{"compound": "bare Cu(111)", "system": "reaction [C2H3O2]* + HfCpCl3 → Cl* + [C2H3O2]Hf(C5H5)Cl2* (HfCpCl3 = trichloro(cyclopentadienyl)hafnium) at a full inhibitor layer of acetic acid (bound by AcOH → C2H3O2* + ½ H2; 6.7 per nm²), 1.48 nm² cell, gas at 10 Pa", "method": "transition-state theory on optB88-vdW//r2SCAN+rVV10", "remark": "not checked against measurements; the product can fall back, so it assumes a further step that takes 1 s; with estimated vibrations", "log10 of the net rate per site in s⁻¹ at 150 °C, ignoring competing reactions": -7.7, "log10 of the net rate per site in s⁻¹ at 250 °C, ignoring competing reactions": -6.6, "log10 of the net rate per site in s⁻¹ at 350 °C, ignoring competing reactions": -7.2}